Simulation summary

## MgAgInTe3 (space group Cm), on the lattice of MgAgGaTe3
HSE results
calculated band gap Eg: 1.37 eV

## Zn2GaPN4 (space group I-4)
PET-MAD-S 1.6 (machine-learned potential) results
V/N: 10.6 A^3/atom

## CrGeSTe (space group R-3m)
optB86b-vdW results
net magnetic moment μ: 1.00 μ_B/atom

## PdNi2Al (space group P4/mmm, no. 123), external pressure of 7.5 GPa
PET-OMat-S (machine-learned potential) results
lowest optical-branch frequency at the BZ center (negative for an imaginary mode): 157.0 1/cm

## BaScF5 (space group P4/mmm), on the lattice of BaYF5
G0W0+BSE results
exciton binding energy (lowest direct state): 1.508 eV
EX (lowest bright state): 7.240 eV
589 nm refractive index with excitonic contributions included: 1.660

## Na2ScAsS4 (space group P2/m, no. 10)
HSE results
transverse acoustic velocity vT in polycrystalline form: 3.461 km s⁻¹
Debye temperature derived from elastic moduli: 419.8 K

## CaRuPdIn (space group F-43m, no. 216)
r²SCAN results
ρ: 8.313 g cm⁻³
nearest-neighbor distance averaged over all atoms: 2.865 angstrom
unit cell dimension a: 6.616 angstrom
average nearest-neighbor distance at the 8-coordinate Ca site: 2.865 angstrom

## VSn2S6 (space group R-3)
HSE06+D3(BJ) results
formation energy from the elements: -0.64 eV/atom

## Ta3NiPt (space group Fmm2, no. 42)
OFR2 results
density of states N(E) averaged over approximately EF ± 0.4 eV: 0.782 states/eV per atom

## Li4RaSb2 (space group R-3m), +0.5% biaxial strain in the (0001) plane
HSE results
calculated band gap Eg: 1.05 eV

## zirconium dialuminide (ZrAl2) (space group P6/mmm, no. 191)
vdW-DF3-opt2 results
calculated band gap Eg: 0.00 eV
experiment: ZrAl2 (P63/mmc): band gap = 0 eV (a metal, no gap)

## Li2LaPd2 (space group Fmmm, no. 69)
HSE results
V/N: 19.7 A^3/atom

## TiNb2Fe2Pd (space group I4mm, no. 107)
HSE results
calculated band gap Eg: 0.00 eV

## CsCaTlF4 (space group I4mm, no. 107)
GGA-PBEsol results
formation energy from the elements: -2.92 eV/atom

## Ba2Sr2Cd4Si3Ge (space group I4mm, no. 107)
GGA-PBEsol results
B0: 43 GPa

## PtSn (space group P6_3/mmc, no. 194), keeping the TiSn lattice
WC results
density of states N(E) averaged over approximately EF ± 0.2 eV: 0.414 states/eV per atom
average electron speed at the Fermi level: 8.761 10⁵ m/s

## iron diarsenide (FeAs2) (space group Pnnm, no. 58)
r²SCAN results
lowest optical-branch frequency at the BZ center (negative for an imaginary mode): 134.7 1/cm

## Cs2AgPbF6 (space group Fm-3m, no. 225)
HSE results
remark: without LO-TO splitting
ω_max(Γ): 307 1/cm

## Sc2YN3 (space group P-3m1)
r²SCAN results
V/N: 12.5 A^3/atom

## TaHfMoRh (space group P4mm, no. 99)
GGA-PBEsol results
formation energy from the elements: -0.44 eV/atom

## CdZn3S3Te (space group Cm), +3% uniaxial strain along [100]
revPBE0 results
remark: without LO-TO splitting
ω_max(Γ): 291 1/cm

## TiPtSSe3 (space group P3m1)
r2SCAN+rVV10 results
remark: without LO-TO splitting
ω_max(Γ): 328 1/cm

## Pb6SSeTe4 (space group P3m1, no. 156)
vdW-DF-cx results
remark: doubtful: it includes the strain energy of another functional's geometry
formation energy from the elements: -0.43 eV/atom

## Li3TaSe2Te2 (space group Cmm2, no. 35), [010] axis strained uniaxially by -0.75%
r²SCAN results
V/N: 33.4 A^3/atom